Calculated properties

1. Si–N bond cleavage by aqueous HF₂⁻ in the silicon nitride cluster model Si(OH)₃-NH₂, 4 additional explicit water molecules, 1 M etchant, associative mechanism: LC-ωPBE-D3(BJ)/SMD//B3LYP-D4 (remark: this method missed its lab check; the change with temperature is unreliable; ωB97M-V's Si-N barriers are far below those from measured etch rates) log10 of the reaction rate per bond in 1/s from the Eyring equation at 80 °C with 1 M etchant 7.3
2. hydroxylated monoclinic HfO₂ (1̄11) surface with 2.3 terminal OH/nm² and 2.3 bridging OH/nm², etch step *Hf + *OH + HF(g) + HF(g) → *Hf-F + HF(g) + H2O(g) (HF turning OH into H2O, with a second HF as the proton's relay), 1.31 nm² slab cell: HSE06-D3(BJ)//r2SCAN+rVV10 (remark: not checked against measurements) ΔE_r from isolated reactants to desorbed products -0.17 eV, reaction energy ΔE = E(separated products) − E(separated reactants), best site found -0.52 eV, reaction energy with products still adsorbed, relative to the separated reactants -2.45 eV
3. 4H-SiC, v_C-S_C pair, lowest-energy configuration for each charge state: HSE06 (remark: not checked against measurements) change in charged-state formation energy at E_F = VBM, q = +1, hydrostatic ΔV/V = -1.5% 156 meV, change in charged-state formation energy at E_F = VBM, q = +1, hydrostatic ΔV/V = +1.5% -161 meV, ΔE_form (-2% biaxial strain, (001) plane, q = +1, E_F at VBM) 64 meV, change in defect formation energy at -1% strain under uniaxial stress along [100] for charge state +1, most favorable orientation, Fermi level at the VBM 8 meV, change in defect formation energy at +1% strain under uniaxial stress along [100] for charge state +1, most favorable orientation, Fermi level at the VBM -99 meV
4. reaction of adsorbed cyclo[C(CH₂CH₂)CHCHCHCH] with adsorbed O to adsorbed cyclo[C(CH₂CH)CHCHCHCH] and OH on Ir(100): harmonic transition-state theory on optB88-vdW//rev-vdW-DF2 (remark: the same calculation in rev-vdW-DF2 missed its lab check on barriers; a lower minimum lies just before the saddle) log10 k_fwd (s⁻¹ per site, unit coverages) at 200 °C 5.9, log10 k_fwd (s⁻¹ per site, unit coverages) at 300 °C 7.1, log10 k_fwd (s⁻¹ per site, unit coverages) at 400 °C 7.9
5. gaseous ZnEt2(py), name: diethyl(pyridine)zinc: binary-encounter-Bethe (BEB) theory on G0W0 levels//ωB97X-D3(BJ) (remark: not checked against measurements) total EI cross section (8 eV) 0.00296 Å², total EI cross section (10 eV) 0.553 Å², total EI cross section (12 eV) 1.65 Å², total EI cross section (15 eV) 4.71 Å², total EI cross section (20 eV) 10.5 Å², total EI cross section (30 eV) 19.2 Å²
6. Ni at the coherent Rh(111)/Ru(0001) interface, Γ = 1/0.75 atoms/nm², 1:1 interface supercell, twisted by 0°, Ru lattice strained -0.6% and -0.6%: RPBE (remark: the same calculation in r2SCAN missed its lab check; an idealized interface, with no sites tried inside the Ru; the conductor would break within itself first) solute-induced change in the work of separation per solute atom in the Rice-Wang model, solute on the Rh side after fracture (negative = embrittling) -0.06 eV
7. a-HfO₂/a-InGa₃Zn₂O₈ stack, Si on Ga's site with added H (charge +2; 1.8 Å into the amorphous InGa3Zn2O8 from the interface; nearest its centre are O at 0.9 Å, H at 1.7 Å and Si at 1.7 Å) in a stack: PBEsol on HSE06 geometries (remark: atoms' shifts narrowly missed their lab check; one small model of the interface; includes a wider rearrangement of the stack) defect-induced initial-state O 1s core-level shift for one atom 0.9 Å from the defect center 0.68 eV, defect-induced initial-state O 1s core-level shift for one atom 2.3 Å from the defect center 0.22 eV, defect-induced initial-state O 1s core-level shift for one atom 2.4 Å from the defect center 1.77 eV, defect-induced initial-state Ga 2p core-level shift for one atom 2.5 Å from the defect center 0.85 eV, defect-induced initial-state O 1s core-level shift for one atom 2.6 Å from the defect center 0.48 eV, defect-induced initial-state O 1s core-level shift for one atom 2.8 Å from the defect center 0.62 eV
8. unpassivated clean GaSb(110) surface, reaction Si (adatom) + Ga (top layer) → Si (top layer) + Ga (adatom) (incorporation of an adatom), in-plane supercell area 1.58 nm²: r2SCAN+rVV10 (remark: not checked against measurements) E_incorp (negative if energetically favourable) -0.68 eV
9. non-centrosymmetric orthorhombic Pca21 Hf₀.₅Zr₀.₅O₂ with S on 1.56% of the anion positions, σ = 0, single SQS configuration, Hf₁₆Zr₁₆O₆₃S: r2SCAN+rVV10 (remark: not checked against measurements) Hill average of the bulk modulus, K_H 215 GPa, VRH shear modulus 111 GPa
10. C (space group Fd-3m), Mn on C's site, charge 0, spin 1/2, about D2d symmetry, nucleus: Mn with 12 C at 1.76 to 2.57 Å, part of the defect and with the most spin: PBEsol on HSE06 geometries (remark: not checked against measurements) ⁵⁵Mn quadrupole coupling constant C_Q 75.8 MHz
11. initially clean Ge(100)-p(2×2) (asymmetric dimers) with 12.5 Br/nm² added, recoil ejection of GeBr2 from the surface, GeBr₂ group with 2 Ge–Ge bonds to the solid and its Ge at 1.57 Å below the outermost atom, launched as a whole along the outward normal, 1.28 nm² surface cell, T = 0 K: r2SCAN average Ge-Ge bond length to the surface before the kick 2.54 angstrom, average intra-group Ge-Br bond length before the kick 2.31 angstrom, net Bader charge on the group before the kick 0.02 e
12. strontium and germanium co-doped AlN, hexagonal BN-like polymorph with planarity enforced, 12.5% and 12.5% of cation sites respectively, σ = 0, single SQS configuration, Al₃₆Sr₆Ge₆N₄₈: r2SCAN+rVV10 (remark: not checked against measurements) energy referenced to the wurtzite polymorph 340.7 meV per formula unit
13. monoclinic ZrO2 (space group P21/c), Mg on Zr's site next to Nb on Zr's site, charge -2, spin 1/2, about C1 symmetry, nucleus: O with 3 Zr at 2.13 to 2.27 Å and 1 Nb at 2.19 Å, 2.19 Å from the atom with the most spin: PBEsol on HSE06 geometries (remark: the sign means little, as η is near 1) ¹⁷O NQCC 0.93 MHz
14. Si₃N₄ (space group #176), (101̄0) cleavage through a layer of interstitial H, beta-Si₃N₄ lattice, H sheet density of 9.06 per nm², i.e. 2 per 2D primitive cell, cell with no net charge, parted where the atomic layers are 1.24 Å apart, both halves ending in Si: r2SCAN (remark: the guest affects this cut only indirectly) rigid-body separation energy E_sep at a crack opening of 0.25 Å 0.760 J/m2, rigid-body separation energy E_sep at a crack opening of 0.45 Å 1.844 J/m2, rigid-body separation energy E_sep at a crack opening of 0.65 Å 2.950 J/m2, rigid-body separation energy E_sep at a crack opening of 0.9 Å 4.178 J/m2, rigid-body separation energy E_sep at a crack opening of 1.4 Å 5.910 J/m2, rigid-body separation energy E_sep at a crack opening of 2.2 Å 6.659 J/m2
15. (V_O + 2H) defect near the interface of Al₂O₃ with the GaN(0001) substrate, interface 1 between GaN (Ga face, (0001)) and amorphous Al₂O₃, 4.8 Å into the Al₂O₃: r2SCAN (remark: one site in one model; a metastable level in HSE06; the passivant doesn't stay bonded at the defect; a nearby site is lower; a lower state of another sort isn't counted; the same calculation in HSE06 missed its lab check) +4/+3 trap level above the GaN valence band edge 1.54 eV
16. transition state for conversion of Ta(CH₃O)₃F₂ and CH₃OH into Ta(CH₃O)₄F and HF by homogeneous vapor-phase protonolysis, S = 0 pathway: ωB97X-D3(BJ) imaginary frequency ν‡ (absolute value) 69 cm-1, total Hirshfeld charge of the reactant 1 fragment 0.00 e
17. h-BN, Hᵢ, spin-polarized, total moment 0 μB at charge state +1 and 1 μB at charge state 0: HISS + one-dimensional multiphonon theory with HSE06 coupling (remark: one charge is never the lowest (negative U); the carrier changes its orbital on the way; from an extrapolated curve; such values missed their lab check badly, and real capture can be far faster) electron capture cross-section σ_n at 300 K via direct multiphonon emission, defect charge q = +1 before capture 1.4e-14 cm²
18. gaseous Cr(CO)4(NCMe), name: (acetonitrile)tetracarbonylchromium: ωB97X-D3(BJ) largest angle subtended at Cr by C and N 167 deg
19. zinc-blende GaAs (space group F-43m), Mg on Ga's site next to interstitial H, charge -1, spin 1/2, about Cs symmetry, nucleus: As with 1 H at 1.71 Å, 3 Ga at 2.45 to 2.57 Å and 1 Mg at 2.58 Å, 1.71 Å from the atom with the most spin: DD-PBE0 on HSE06 geometries (remark: this charge is never the stable one; not fully relaxed) quadrupole coupling constant e²qQ/h of ⁷⁵As 109 MHz, Voronoi atomic spin population ρ 0.120 electrons
20. ordered Hf₀.₅Zr₀.₅O₂ (space group #7), W_Hf-Mg_Hf pair, polar orthorhombic phase, Hf and Zr in alternate (001) planes, charge -2, spin 1, about C1 symmetry, nucleus: W with 7 O at 2.02 to 2.29 Å, part of the defect and with the most spin: r2SCAN on HSE06 geometries Voronoi atomic spin population ρ 1.470 electrons
21. α-quartz SiO₂(0001) with a geminal silanol density of 9.7 nm⁻², band of the symmetric Hf-Cl stretch of Cl bonded to Hf (one mode per cell) at the reacting site after the step O-H* + HfCl4 → O-HfCl3* + HCl, 1.4 nm² per periodic cell: rev-vdW-DF2 (remark: the product may have lower forms) mean length of the bonds involved in the stretch 2.364 angstrom
22. ferroelectric LiTaO₃ (space group #161), Pd_Ta, best-case growth conditions for incorporation, μ_Pd = -0.08 eV and μ_Ta = -8.51 eV with the elemental standard states as zero: r2SCAN with HSE06 band edges (remark: not checked against measurements) formation energy (E_F = E_g/2) 1.70 eV
23. glassy Hf₂Si₂O₅N₂, reaction Hf-O + H2 → Hf-H + H-O of one molecule with one Hf-O bond, at one representative 2.17 Å Hf–O bond, attacked Hf coordinated by 6 O and 1 N, leaving O by 1 Si and 2 Hf at 98° and 121° to that bond: rev-vdW-DF2 on r2SCAN+rVV10 geometries (remark: barely checked against measurements; a learned potential made the glass; other bonds change too; probably about 0.2 eV too low, to judge by coupled cluster on molecules; the search is unsure in glasses with a metal; the attacked bond doesn't fully break) transition-state energy relative to the gas-phase molecule and pristine glass 1.95 eV
24. indium at the (101̄3)[12̄10] symmetric tilt grain boundary in hcp ruthenium, solute swapped for a Ru atom 3.6 Å from the plane of the boundary, one per 0.67 nm² of boundary area: r2SCAN (remark: this method missed its lab check) segregation energy from substitutional solution in bulk ruthenium (negative when the solute is bound) -0.11 eV
25. amorphous In-Ga-Zn oxide (In:Ga:Zn = 3:2:1), Ga atom (bonded to 4 O; 2.74 Å from the defect) at an O vacancy holding one H (charge +1; as H on metal; the missing O was bonded to 2 In and 1 Ga; nearest metals In at 1.9 Å, In at 2.1 Å, Ga at 2.7 Å, Ga at 3.1 Å and Ga at 3.4 Å): HSE06 on r2SCAN geometries (remark: such values missed their lab check; a learned potential made the glass) C_Q(⁷¹Ga) 24.2 MHz
26. ordered In₀.₅Al₀.₅P (space group #115), H_P: r2SCAN with HSE06 band edges (remark: such peaks were too low in GaN) peak emission energy E_em for electron capture at charge +2 (if radiative) 0.90 eV
27. shorted PbZr₀.₅Ti₀.₅O₃-based FeCAP (P4mm phase, (001) orientation) with Ag(001) electrodes, 16 cation planes thick, ending in (Zr,Ti)O2 below and PbO above, ordered alloy, fcc Ag strained to fit the film, single domain, polarized toward the top interface: TASK on r2SCAN+rVV10 geometries (remark: the same calculation in HSE06 missed its lab check; sensitive to the k-mesh) electron Schottky barrier height with polarization pointing away from the interface 2.28 eV, electron barrier height for polarization directed toward the interface 1.39 eV, hole SBH at the interface on the tail side of the polarization vector 1.14 eV, Schottky barrier for holes Φ_Bp (P toward the contact) 2.03 eV
28. atomic Cl adsorbed on Ru/Si-terminated CsCl-type RuSi(110) precovered with 2.1 tmm per nm², 0.97 nm² cell, tmm: trimethylenemethane: rev-vdW-DF2 q_Bader(ads) -0.56 e, work function change upon adsorption, ΔΦ 0.41 eV, highest-frequency harmonic mode of the adsorbate 244 cm-1
29. Ga-site-doped GaAs (F-43m) with 6.9×10²⁰ Y atoms per cm³ (3.12% of that sublattice), periodic charge-neutral doping, pristine r2SCAN lattice constants: r2SCAN average relative change in lattice parameter for an unconstrained cell 0.501 %, linear lattice strain per unit dopant concentration 7.30 Å³
30. wet-etch step in which H₃PO₄ in water breaks the Ge-Se bond of the GeSe cluster model GeH₂(OH)-SeGeH₃, 3 extra explicit H2O, [etchant] = 1 M, direct route, no adduct: ωB97M-V/SMD//B3LYP-D4 (remark: this method missed its lab check; the change with temperature is unreliable; rough, as its top isn't a saddle) Gibbs free energy barrier at 80 °C (largest rise from the reactants or any preceding minimum) 92.9 kJ/mol, log10 of the reaction rate per bond in 1/s from the Eyring equation at 80 °C with 1 M etchant -0.9, Gibbs free energy barrier at 160 °C (largest rise from the reactants or any preceding minimum) 109.9 kJ/mol, log10 of the reaction rate per bond in 1/s from the Eyring equation at 160 °C with 1 M etchant -0.3
31. bare (111) face of Cu₂O, C atom (in C2H6Ga; bonded to 3 H and Ga; one of 2 alike) of reacted GaMe3 (split into C2H6Ga (on O) and CH3O (with O from the slab, with no bond to the surface)), 0.81 nm⁻² coverage: HSE06 ΔSCF on r2SCAN+rVV10 geometries (remark: its lab check passed, but had no case like this; another termination may be more stable; the surface is metastable, as it has a lower form; includes a rearrangement of the slab; other products may be lower) C 1s BE (vs. E_vac of the adsorbate-free surface, one-point calibration to experiment) 288.74 eV
32. amorphous In-Zn-O with In:Zn = 2:1, In atom (bonded to 5 O; to 6 O without the defect; 2.63 Å from the defect) at an O vacancy holding two H (charge 0; as two H on metals; the missing O was bonded to 4 In; nearest metals In at 1.9 Å, In at 2.1 Å, In at 2.4 Å, In at 2.6 Å and In at 3.4 Å): r2SCAN (remark: not checked against measurements; a learned potential made the glass; with the core hole its sign may differ) In 1s binding energy shift in the initial-state approximation, relative to the In mean in the pristine film -0.37 eV, ΔE_B(In 1s, initial state) with respect to the same site in the defect-free cell 0.07 eV